Simulation summary

low-density amorphous InGaZnO4 (4.75 g/cm³), O atom (bonded to 2 Ga and 1 Zn; 2.74 Å from the defect) at an O vacancy (charge 0; the missing O was bonded to 1 In, 1 Ga and 1 Zn; nearest metals In at 1.5 Å, Zn at 1.7 Å, Ga at 2.7 Å, Zn at 2.9 Å and Zn at 3.5 Å)
functional: HSE06 on r2SCAN geometries
remark: such values missed their lab check; a learned potential made the glass; includes a lasting rearrangement of the glass
C_Q(¹⁷O): 5.85 MHz

amorphous In-Ga-Zn oxide (In:Ga:Zn = 4:1:1), O atom (bonded to 3 In; 2.48 Å from the defect) at an O vacancy (charge 0; the missing O was bonded to 1 In and 2 Ga; nearest metals Ga at 1.4 Å, In at 1.9 Å, Ga at 2.0 Å, In at 3.5 Å and In at 3.6 Å)
functional: LAK on r2SCAN geometries
remark: such values missed their lab check; a learned potential made the glass
C_Q(¹⁷O): 4.73 MHz

In2O3 (amorphous), O atom (bonded to 4 In at 2.09 to 2.31 Å) (the higher in coupling of 2 such), quenched structure 3, no defects
functional: r2SCAN with semicore states
remark: such values missed their lab check; a learned potential made the glass
C_Q(¹⁷O): 2.96 MHz